DFT results

Sr3Au3Ge2 [Cmcm] / r2SCAN / abs. cross section per particle volume (small sphere in water, 400–700 nm) 27 μm²/μm³ / abs. cross section per particle volume (small sphere in water, 700–1350 nm) 5.9 μm²/μm³